GGA-PBEsol gives LiZrCuAu3 (R3m) (remark: doubtful: the cell and its end members may not have kept one structure) an excess enthalpy over a mechanical mixture of F-43m LiZrCu4 and F-43m LiZrAu4 of -59.58 meV/atom.